Calculated properties

At the N12 level, AgInSSe in R3̄m, no. 166 (constrained to the YAgSSe lattice) shows a N(E) within ~0.2 eV of E_F of 0.287 states/eV per atom.
At the GAM level, C15 Cr₂Ta shows a N(E) within ~0.2 eV of E_F of 0.979 states/eV per atom.
At the r2SCAN meta-GGA level, Cr2Mn in Cmcm (+1.6% biaxial strain in the (010) plane) shows a N(E) within ~0.2 eV of E_F of 1.092 states/eV per atom, a strain energy of 8.310 meV per atom and a mean biaxial stress (tension positive) of 7.308 GPa.
According to r²SCAN+rVV10, Cu₃Ag₂KP₂ in R3̄m, no. 166 has a N(E) within ~0.2 eV of E_F of 0.070 states/eV per atom.
According to GGA-PBEsol, AlRu₂Nb in Fm3̄m, no. 225 (biaxial ε_∥ = +1.5%, (001) plane) has a N(E) within ~0.2 eV of E_F of 0.078 states/eV per atom, a strain energy of 9.214 meV per atom and a mean biaxial stress (tension positive) of 6.776 GPa.
According to r2SCAN meta-GGA, CuFr₂Br₅ in P4/mmm, no. 123 has a N(E) within ~0.2 eV of E_F of 0.558 states/eV per atom.
At the WC level, NbV₄Ge₄ in I4/m, no. 87 shows a N(E) within ~0.2 eV of E_F of 0.877 states/eV per atom.
At the LDA (VWN) level, Ir₃EuB₂ in P6/mmm, no. 191 shows a N(E) within ~0.2 eV of E_F of 0.946 states/eV per atom, a spin polarization near E_F of 76.53 % and a maximum local spin moment of 6.600 μ_B.
According to r²SCAN+rVV10, Al₅LaY₄ in P4/mmm, no. 123 (constrained to the Y₄ScAl₅ lattice) has a N(E) within ~0.2 eV of E_F of 0.300 states/eV per atom.
At the GGA-PBEsol level, HfScN₂ in P4/mmm, no. 123 shows a N(E) within ~0.2 eV of E_F of 0.215 states/eV per atom, an average Fermi velocity of 9.205 10⁵ m/s, an orientationally averaged unscreened plasma frequency of 6.912 eV, an ab-plane unscreened plasma frequency of 6.981 eV, a Drude plasma frequency for light polarized along c of 6.772 eV and an orientation-averaged ρλ product of 10.33 10⁻¹⁶ Ω m².
According to SOGGA, AgZrZnSn in Pmmm (on the lattice of MgZrZnSn) has a N(E) within ~0.2 eV of E_F of 0.352 states/eV per atom and an average Fermi velocity of 6.297 10⁵ m/s.
According to HSE06 hybrid DFT, Hg₂Cu₂MgSr in P3̄m1, no. 164 has a N(E) within ~0.2 eV of E_F of 0.346 states/eV per atom, a shear modulus (VRH average) of 19.84 GPa, a Young's modulus (Voigt–Reuss–Hill average) of 52.61 GPa, an elastic modulus C11 of 97.23 GPa, an elastic modulus C12 of 53.38 GPa and an elastic modulus C13 of 26.80 GPa.